Simulation summary

With r2SCAN, we obtain for BaB$_2$S$_3$O$_{13}$ [Pnma, no. 62] (T = 300 K) a median mean free path of heat carriers of 9.5 nm and a τ$_{median}$ of heat-conducting phonons of 4.2 ps.

Calculations on BaSO$_4$ [Pnma, no. 62] (T = 300 K) with r2SCAN yield a median mean free path of heat carriers of 6.0 nm and a τ$_{median}$ of heat-conducting phonons of 2.8 ps.

Calculations on RbCr3O8 [C2/m] (at 300 K) with r²SCAN+U yield a median mean free path of heat carriers of 3.1 nm, a median group speed of heat-conducting phonon modes of 2.0 km/s and a τ$_{median}$ of heat-conducting phonons of 1.5 ps.

With r2SCAN, we obtain for KReO$_4$ [I4$_1$/a, no. 88] (T = 300 K) a median mean free path of heat carriers of 9.1 nm.